DFT results

DFT (r2SCAN) gives a Zn atom (bonded to 4 O; 2.43 Å from the defect) at interstitial H (charge -1; as a hydroxyl; nearest metals Zn at 2.4 Å, Ga at 2.5 Å, Ga at 2.6 Å, Zn at 2.7 Å and Ga at 3.0 Å) in amorphous Ga-Zn-O with Ga:Zn = 1:1 (remark: such values missed their lab check; a learned potential made the glass; metals trap two of the electrons; includes a lasting rearrangement of the glass) a C_Q(⁶⁷Zn) of -22.5 MHz and a quadrupolar asymmetry parameter η_Q of 0.76. HSE06 on r2SCAN geometries gives a Zn atom (bonded to 3 O; to 4 O without the defect; 2.25 Å from the defect) at an O vacancy holding one H (charge -1; as H on metal; the missing O was bonded to 1 In and 3 Zn; nearest metals Zn at 2.2 Å, Zn at 2.2 Å, Zn at 2.2 Å, In at 2.3 Å and Zn at 2.7 Å) in amorphous In-Zn oxide (In:Zn = 1:1) (remark: such values missed their lab check; a learned potential made the glass; it may ionize in a larger cell; metals trap two of the electrons, and in HSE06 such forms are almost never as stable as charge +1) a C_Q(⁶⁷Zn) of 21.5 MHz. HSE06 on r2SCAN geometries gives a Zn atom (bonded to 4 O; 3.73 Å from the defect) at an O vacancy (charge 0; the missing O was bonded to 1 In and 3 Zn; nearest metals In at 2.1 Å, Zn at 2.2 Å, Zn at 2.5 Å, Zn at 2.7 Å and Zn at 3.1 Å) in amorphous In-Zn-O with In:Zn = 1:5 (remark: such values missed their lab check; a learned potential made the glass; it may ionize in a larger cell) a C_Q(⁶⁷Zn) of 26.9 MHz. DFT (r2SCAN) predicts that a Zn atom (bonded to 4 O; 2.89 Å from the defect) at an O vacancy with one H 2.2 Å away (charge -1; as H on metal; the missing O was bonded to 1 In, 1 Ga and 2 Zn; the metals nearest to the vacant site are Ga at 1.7 Å, Zn at 1.8 Å, Zn at 2.3 Å, In at 2.4 Å and Zn at 2.9 Å) in a-InGaZnO4 obtained at a quenching rate of 3 K ps⁻¹ (remark: such values missed their lab check; a learned potential made the glass; metals trap two of the electrons, and in HSE06 such forms are almost never as stable as charge +1) has a C_Q(⁶⁷Zn) of -20.7 MHz and a quadrupolar asymmetry parameter η_Q of 0.20. DFT (r2SCAN) gives a Zn atom (bonded to 4 O; 3.07 Å from the defect) at an O vacancy (charge +2; the missing O was bonded to 1 In, 2 Ga and 1 Zn; nearest metals In at 2.1 Å, Zn at 2.3 Å, Ga at 2.4 Å, Ga at 2.4 Å and In at 2.8 Å) in amorphous oxide with a metal composition of In:Ga:Zn = 1:3:2 (remark: such values missed their lab check; a learned potential made the glass) a C_Q(⁶⁷Zn) of 19.1 MHz and a quadrupolar asymmetry parameter η_Q of 0.77. HSE06 on r2SCAN geometries predicts that a Zn atom (bonded to 5 O; 3.75 Å from the defect) at an O vacancy (charge 0; the missing O was bonded to 1 In, 1 Ga and 2 Zn; nearest metals Ga at 1.7 Å, Zn at 2.0 Å, In at 2.4 Å, Zn at 2.5 Å and Ga at 3.2 Å) in amorphous oxide with a metal composition of In:Ga:Zn = 3:2:1 (remark: such values missed their lab check; a learned potential made the glass) has a C_Q(⁶⁷Zn) of -8.0 MHz. HSE06 on r2SCAN geometries gives a Zn atom (neighbours O at 1.97, 2.00 and 2.00 Å; H at 1.67 Å; nearest metal Zn at 3.02 Å; 1.67 Å from the defect) at an O vacancy holding two H (charge 0; as two H on metals; the missing O was bonded to 2 In and 2 Zn; nearest metals In at 2.0 Å, Zn at 2.1 Å, Zn at 2.2 Å, In at 2.9 Å and Ga at 3.1 Å) in amorphous oxide with a metal composition of In:Ga:Zn = 1:1:4 (remark: such values missed their lab check; a learned potential made the glass) a C_Q(⁶⁷Zn) of 16.7 MHz and a quadrupolar asymmetry parameter η_Q of 0.88. r2SCAN with semicore states predicts that a Zn atom (bonded to 4 O at 1.92 to 2.19 Å) in amorphous In-Zn oxide (In:Zn = 5:1) (defect-free, quenched sample 4) (remark: such values missed their lab check; a learned potential made the glass) has a C_Q(⁶⁷Zn) of 42.4 MHz. LAK on r2SCAN geometries predicts that a Zn atom (bonded to 4 O; 3.69 Å from the defect) at an O vacancy (charge +2; the missing O was bonded to 2 Ga and 2 Zn; nearest metals Ga at 2.1 Å, Zn at 2.2 Å, Ga at 2.4 Å, Ga at 3.5 Å and Zn at 3.5 Å) in amorphous Ga-Zn-O with Ga:Zn = 2:1 (remark: such values missed their lab check; a learned potential made the glass; includes a lasting rearrangement of the glass) has a C_Q(⁶⁷Zn) of 14.7 MHz. HSE06 on r2SCAN geometries gives a Zn atom (bonded to 4 O; to 5 O without the defect; 2.58 Å from the defect) at an O vacancy with one H 4.0 Å away (charge -1; as H on metal; the missing O was bonded to 2 Ga and 2 Zn; the metals nearest to the vacant site are Ga at 1.3 Å, Zn at 1.8 Å, Zn at 2.0 Å, Zn at 3.1 Å and Ga at 3.6 Å) in amorphous oxide with a metal composition of In:Ga:Zn = 1:3:6 (remark: such values missed their lab check; a learned potential made the glass; metals trap two of the electrons, and in HSE06 such forms are almost never as stable as charge +1; includes a lasting rearrangement of the glass) a C_Q(⁶⁷Zn) of 30.1 MHz. DFT (r2SCAN) predicts that a Zn atom (bonded to 5 O; 3.63 Å from the defect) at an O vacancy holding one H (charge +1; as H on metal; the missing O was bonded to 3 Ga; nearest metals Ga at 1.8 Å, Ga at 2.1 Å, Ga at 2.9 Å, Ga at 3.1 Å and Ga at 3.7 Å) in amorphous Ga-Zn oxide (Ga:Zn = 5:1) (remark: such values missed their lab check; a learned potential made the glass; includes a lasting rearrangement of the glass) has a C_Q(⁶⁷Zn) of 19.5 MHz and a quadrupolar asymmetry parameter η_Q of 0.83. LAK on r2SCAN geometries predicts that a Zn atom (bonded to 4 O at 1.90 to 2.03 Å) (the lower in coupling of 2 such) in amorphous Ga-Zn-O with Ga:Zn = 1:5 (quenched structure 4, no defects) (remark: such values missed their lab check; a learned potential made the glass; the sign means little, as η is near 1) has a C_Q(⁶⁷Zn) of -22.1 MHz. LAK on r2SCAN geometries gives a Zn atom (bonded to 4 O; 3.28 Å from the defect) at an O vacancy holding two H (charge +2; as one H on metal and a hydroxyl; the missing O was bonded to 1 Ga and 3 Zn; nearest metals Ga at 1.7 Å, Zn at 2.3 Å, Zn at 2.8 Å, Zn at 3.0 Å and Zn at 3.4 Å) in amorphous Ga-Zn oxide (Ga:Zn = 1:2) (remark: such values missed their lab check; a learned potential made the glass) a C_Q(⁶⁷Zn) of 21.0 MHz. LAK on r2SCAN geometries gives a Zn atom (bonded to 4 O; 3.99 Å from the defect) at interstitial H (charge -1; as a hydroxyl; nearest metals Zn at 2.4 Å, Zn at 2.5 Å, Ga at 2.9 Å, Ga at 3.2 Å and In at 3.3 Å) in amorphous In-Ga-Zn oxide (In:Ga:Zn = 3:1:2) (remark: such values missed their lab check; a learned potential made the glass; it may ionize in a larger cell; metals trap two of the electrons, and in HSE06 such forms are almost never as stable as charge +1; includes a lasting rearrangement of the glass; the sign means little, as η is near 1) a C_Q(⁶⁷Zn) of -18.7 MHz. DFT (r2SCAN) predicts that a Zn atom (bonded to 4 O; 3.38 Å from the defect) at an O vacancy holding two H (charge +2; as one H on metal and a hydroxyl; the missing O was bonded to 4 Zn; nearest metals Zn at 1.9 Å, Zn at 1.9 Å, Zn at 2.1 Å, Zn at 3.2 Å and Zn at 3.4 Å) in amorphous In-Zn-O with In:Zn = 1:3 (remark: such values missed their lab check; a learned potential made the glass) has a C_Q(⁶⁷Zn) of -14.8 MHz and a quadrupolar asymmetry parameter η_Q of 0.66. DFT (r2SCAN) gives a Zn atom (neighbours O at 1.98, 2.00, 2.08 and 2.14 Å; H at 1.87 Å; nearest metal In at 2.92 Å; 1.86 Å from the defect) at interstitial H (charge -1; as H on metal; nearest metals Zn at 1.9 Å, In at 1.9 Å, Zn at 2.1 Å, Zn at 2.2 Å and In at 3.4 Å) in amorphous oxide with a metal composition of In:Ga:Zn = 2:1:3 (remark: such values missed their lab check; a learned potential made the glass; usually not the lowest form at this charge; includes a lasting rearrangement of the glass) a C_Q(⁶⁷Zn) of -15.6 MHz and a quadrupolar asymmetry parameter η_Q of 0.55. LAK on r2SCAN geometries predicts that a Zn atom (bonded to 4 O; 3.03 Å from the defect) at an O vacancy (charge +2; the missing O was bonded to 4 Zn; nearest metals Zn at 2.5 Å, Zn at 2.6 Å, Zn at 2.6 Å, Zn at 2.9 Å and Zn at 3.0 Å) in amorphous oxide with a metal composition of In:Ga:Zn = 5:1:6 (remark: such values missed their lab check; a learned potential made the glass) has a C_Q(⁶⁷Zn) of 31.4 MHz. LAK on r2SCAN geometries predicts that a Zn atom (bonded to 4 O at 1.91 to 2.02 Å) (the 2nd highest in coupling of 3 such) in amorphous oxide with a metal composition of In:Ga:Zn = 2:1:2 (quenched structure 6, no defects) (remark: such values missed their lab check; a learned potential made the glass) has a C_Q(⁶⁷Zn) of 15.8 MHz. r2SCAN with semicore states gives a Zn atom (bonded to 4 O at 1.89 to 2.02 Å) (the higher in coupling of 2 such) in amorphous In-Ga-Zn oxide (In:Ga:Zn = 2:3:1) (defect-free, quenched sample 6) (remark: such values missed their lab check; a learned potential made the glass) a C_Q(⁶⁷Zn) of 21.1 MHz. r2SCAN with semicore states gives a Zn atom (bonded to 4 O at 1.97 to 2.06 Å) in amorphous In-Ga-Zn oxide (In:Ga:Zn = 4:1:1) (defect-free, quenched sample 6) (remark: such values missed their lab check; a learned potential made the glass) a C_Q(⁶⁷Zn) of 17.6 MHz. r2SCAN with semicore states predicts that a Zn atom (bonded to 4 O at 1.92 to 2.04 Å) (the 3rd highest in coupling of 3 such) in amorphous oxide with a metal composition of In:Ga:Zn = 5:1:3 (quenched structure 5, no defects) (remark: such values missed their lab check; a learned potential made the glass) has a C_Q(⁶⁷Zn) of -21.4 MHz. DFT (r2SCAN) predicts that a Zn atom (bonded to 4 O; 2.48 Å from the defect) at interstitial H (charge -1; as a hydroxyl; nearest metals Zn at 2.2 Å, Zn at 2.4 Å, Zn at 2.5 Å, Zn at 2.5 Å and Zn at 2.6 Å) in amorphous In-Zn-O with In:Zn = 1:2 (remark: such values missed their lab check; a learned potential made the glass; it may ionize in a larger cell; metals trap two of the electrons, and in HSE06 such forms are almost never as stable as charge +1; includes a lasting rearrangement of the glass) has a C_Q(⁶⁷Zn) of -23.2 MHz and a quadrupolar asymmetry parameter η_Q of 0.72. DFT (r2SCAN) predicts that a Zn atom (bonded to 4 O; 3.94 Å from the defect) at an O vacancy (charge +2; the missing O was bonded to 4 Zn; nearest metals Zn at 2.2 Å, Zn at 2.5 Å, Zn at 2.6 Å, Ga at 3.3 Å and Ga at 3.6 Å) in amorphous oxide with a metal composition of In:Ga:Zn = 1:1:2 (remark: such values missed their lab check; a learned potential made the glass; the sign means little, as η is near 1) has a C_Q(⁶⁷Zn) of 21.0 MHz and a quadrupolar asymmetry parameter η_Q of 0.92. HSE06 on r2SCAN geometries predicts that a Zn atom (bonded to 4 O; 3.36 Å from the defect) at interstitial H (charge +1; as a hydroxyl; nearest metals Zn at 2.4 Å, In at 2.8 Å, In at 2.8 Å, In at 2.9 Å and In at 3.2 Å) in amorphous In-Zn-O with In:Zn = 2:1 (remark: such values missed their lab check; a learned potential made the glass) has a C_Q(⁶⁷Zn) of -16.2 MHz.